Simulation summary

Ti4MoPt3 in P4/mmm by TM (remark: doubtful: it includes the strain energy of another functional's geometry) → formation energy from the elements -0.67 eV atom⁻¹
TaFe in Pm3̄m, tetrahedral spin order by DFT (r2SCAN) (remark: doubtful) → energy relative to the FM-initialized state 83.14 meV per Fe atom
Sb₃Se₄ in R3̄m by HSE12 → mean density of states in a window of roughly ±0.2 eV centred on EF 0.315 states/eV per atom
Pb₃SnTe₄ in C2/m, ε_biax = +1% in the (001) plane by M06-SX → calculated min. direct gap 1.029 eV